First-principles data

reaction MoOCl3* + B* → MoOCl2* + BCl* on the Mo(110) surface by harmonic transition-state theory on optB88-vdW//rev-vdW-DF2 (remark: the same calculation in rev-vdW-DF2 missed its lab check on barriers; only an estimate, as no saddle converged) -> log10(kf/s⁻¹) at 200 °C, per site at unit coverages 1.5, log10(kf/s⁻¹) at 300 °C, per site at unit coverages 3.6, log10(kf/s⁻¹) at 400 °C, per site at unit coverages 5.1, log10 of the reverse reaction rate per site in s⁻¹ at unit coverages and 300 °C 5.1